Task: estimate the HSE result for a substitutionally disordered alloy of BaMo0.7Zr0.3(PO4)2 in P-1.
Answer: calculated bandgap 2.1 eV

Q: What does r2SCAN with HSE06 band edges give for Ta incorporated on the Si sublattice (TaSi) in hafnium(IV) silicate in I4_1/amd (at the chemical potential limit most favorable to the defect) (remark: further charges may be stable)?
A: The defect formation energy at the valence band maximum (q = +1) is -2.02 eV, the defect formation energy at the valence band maximum (q = 0) is 3.17 eV, the defect formation energy at the valence band maximum (q = -1) is 9.46 eV, the defect formation energy at the valence band maximum (q = -2) is 15.66 eV and the defect formation energy at the valence band maximum (q = -3) is 22.41 eV.

Q: What does r2SCAN with HSE06 band edges give for Cl incorporated on the O sublattice (ClO) in Ruddlesden-Popper Ba2ZrO4 in I4/mmm (reduced coordinates (0, 0, 0.16), position 4e) (remark: further charges may be stable)?
A: The E(0/+) - E_VBM is 4.60 eV and the E_CBM - E(0/+) is 0.01 eV.

Q: What does HSE give for Li diffusing interstitially in boron nitride (hexagonal, 1+ charge state) (remark: this method missed its lab check)?
A: The diffusion barrier in the (0 0 1) plane is 0.48 eV.

Task: estimate the r²SCAN result for a substitutionally disordered alloy of GaxCu1−xN (x = 0.75) in P6_3mc.
Answer: formation enthalpy -0.2 eV per atom

Task: estimate the r²SCAN result for Gd3TaO7 in P-1.
Answer: formation enthalpy -3.6 eV per atom

Q: What does r2SCAN+rVV10 with HSE06 band edges give for N on S's site in K3PaSn2S6 in C2/m (site 4i at 0.26 0 0.71, in the growth that favours it most)?
A: The formation energy ΔEf with the Fermi level at the center of the bandgap is 1.49 eV.

Task: estimate the HSE result for the (103) surface of Sr2Cu3O4Br2 in I4/mmm (ending in half a plane of Cu over O2Br, from the bulk band edges).
Answer: IP 5.5 eV

Q: What does DD-RSH-CAM give for F on S's site in In2Se2S in I41md?
A: The E(0/+) - E_VBM is 2.26 eV, the E_CBM - E(0/+) is 0.84 eV, the E(-/0) - E_VBM is 2.43 eV and the E_CBM - E(-/0) is 0.67 eV.

Q: What does r²SCAN give for a Ba2BiIr3O12(100) slab in C2/m (outermost layer BaO3 (out of BaO5), subsurface BiIr and, on the other side, outermost layer 2 O (out of BaO5), subsurface O)?
A: The surface energy averaged over both terminations is 0.58 J/m² and the mean surface stress (fxx + fyy)/2 (tension positive) is -0.7 N/m.

Task: estimate the r2SCAN with HSE06 band edges result for an O monovacancy (VO) in caesium nitrite in P3_121.
Answer: E(0/+) - E_VBM 1.65 eV and E_CBM - E(0/+) 2.64 eV

Q: What does r2SCAN+rVV10 with HSE06 band edges give for interstitial H (H_i) in ordered AlSb0.25As0.75 in P-43m (at the chemical potential limit most favorable to the defect)?
A: The defect formation energy at the valence band maximum (q = +1) is 1.18 eV and the defect formation energy at the valence band maximum (q = -1) is 2.45 eV.

Task: estimate the r²SCAN result for the (100) surface of MnP-type FeAs in Pnma (ending in half a plane of Fe over As).
Answer: m_loc of the uppermost Fe sites 2.88 Bohr magnetons

Task: estimate the DD-RSH-CAM result for interstitial Li in 2H-WSe2 in P63/mmc.
Answer: E(0/+) - E_VBM 1.46 eV and E_CBM - E(0/+) 0.06 eV

Task: estimate the r2SCAN+rVV10 with HSE06 band edges result for As incorporated on the Se sublattice (AsSe) in NaSmSe2 in R-3m.
Answer: no. of unpaired electrons for defect charge +3 0.00, no. of unpaired electrons for defect charge 0 1 and no. of unpaired electrons for defect charge -1 0.00

Q: What does r2SCAN+rVV10 with HSE06 band edges give for a Te-on-Se antisite (TeSe) in ordered MgTe0.5Se0.5 in Cm (2a site (0.93, 0, 0.29), most favorable growth conditions for the defect)?
A: The formation energy ΔEf with the Fermi level at the center of the bandgap is -0.09 eV.